Calculated properties

* rhombohedral Zr₆ON₃ in R3: MACE-MPA-0 (machine-learned potential) transverse elastic wave velocity in the polycrystal 3.712 km/s, ΘD (elastic) 504.0 K
* hexagonal PbInLa₆Ge in P6̄: PET-OMAD-S (machine-learned potential) transverse elastic wave velocity in the polycrystal 1.091 km/s, ΘD (elastic) 116.6 K
* monoclinic Zn₂Si₂PSb₂As in C2: PET-MAD-S 1.6+D3(BJ) (machine-learned potential) transverse elastic wave velocity in the polycrystal 2.840 km/s, ΘD (elastic) 329.1 K
* monoclinic Pd₄NiCo₅Fe₂ in Cm: PET-OMat-S (machine-learned potential) transverse elastic wave velocity in the polycrystal 2.619 km/s, ΘD (elastic) 373.3 K
* tetragonal Ru₃WSiGe in I4/mmm: PET-OMat-S (machine-learned potential) transverse elastic wave velocity in the polycrystal 3.004 km/s, ΘD (elastic) 417.1 K
* triclinic Hg₃ZnCd₂S₅Te in P1: PET-OMat-S (machine-learned potential) transverse elastic wave velocity in the polycrystal 1.691 km/s, ΘD (elastic) 188.6 K
* orthorhombic ZnZr₂Si in Amm2: GGA-PBEsol transverse elastic wave velocity in the polycrystal 3.546 km/s, ΘD (elastic) 447.7 K
* tetragonal W₁₂AlNb₂ in I4/m: GGA-PBEsol transverse elastic wave velocity in the polycrystal 2.706 km/s, ΘD (elastic) 358.9 K
* HfZrNb4Al8 in P4/mmm: SevenNet-0 (machine-learned potential) transverse elastic wave velocity in the polycrystal 2.074 km/s, ΘD (elastic) 267.6 K
* Fe9Al2In10 in C2: PET-OMat-S (machine-learned potential) transverse elastic wave velocity in the polycrystal 2.295 km/s, ΘD (elastic) 295.1 K
* cubic AlRh₈Mg₄Si₃ in Pm3̄m: MACE-MPA-0 (machine-learned potential) transverse elastic wave velocity in the polycrystal 3.280 km/s, ΘD (elastic) 455.4 K
* triclinic Ag₂Ge₄As₅P in P1: SevenNet-0 (machine-learned potential) transverse elastic wave velocity in the polycrystal 1.431 km/s, ΘD (elastic) 167.1 K
* orthorhombic In₂AgMnSe₂S₂ in Fmm2: MACE-MPA-0 (machine-learned potential) transverse elastic wave velocity in the polycrystal 1.339 km/s, ΘD (elastic) 150.8 K
* tetragonal Co₂RbSe₂ in I4/mmm: GGA-PBEsol transverse elastic wave velocity in the polycrystal 2.233 km/s, ΘD (elastic) 272.7 K
* MgHgZn2Te2Se2 in P1: PET-MAD-S 1.6+D3(BJ) (machine-learned potential) transverse elastic wave velocity in the polycrystal 1.871 km/s, ΘD (elastic) 206.3 K
* tetragonal Pd₂W₃V in P4mm: r²SCAN transverse elastic wave velocity in the polycrystal 1.682 km/s, ΘD (elastic) 230.1 K
* monoclinic Pd₄Nb₄Si₃Ge in Pm: PET-OMat-S (machine-learned potential) transverse elastic wave velocity in the polycrystal 3.043 km/s, ΘD (elastic) 406.4 K
* Th4N2Bi2SO in C222: GGA-PBEsol transverse elastic wave velocity in the polycrystal 1.811 km/s, ΘD (elastic) 213.5 K
* tetragonal Cu₄WNb₃Ti₄ in I4mm: GGA-PBEsol transverse elastic wave velocity in the polycrystal 2.661 km/s, ΘD (elastic) 361.4 K
* monoclinic Au₂Pd₇ in C2/m: GGA-PBEsol transverse elastic wave velocity in the polycrystal 1.935 km/s, ΘD (elastic) 263.3 K
* monoclinic MoHf₃S₄Te₂Se₂ in Cm: PET-MAD-S 1.6 (machine-learned potential) transverse elastic wave velocity in the polycrystal 1.825 km/s, ΘD (elastic) 208.3 K
* TiRh4ZnInGa in I-4m2: PET-MAD-S 1.6 (machine-learned potential) transverse elastic wave velocity in the polycrystal 2.381 km/s, ΘD (elastic) 326.9 K
* cubic Zn₄₀Fe₄TiZr in F4̄3m: r²SCAN transverse elastic wave velocity in the polycrystal 2.937 km/s, ΘD (elastic) 403.6 K
* triclinic Zn₂Sn₂P₂BiSb in P1: PET-MAD-S 1.6 (machine-learned potential) transverse elastic wave velocity in the polycrystal 2.244 km/s, ΘD (elastic) 246.8 K